FeNiB2 (space group Pmn21), (100) surface, 7.7 Å film
functional: GGA-PBE
remark: doubtful
mean NN distance: 1.940 Å
film thickness measured between the outermost atomic centers: 6.185 Å
smallest interatomic separation: 1.789 Å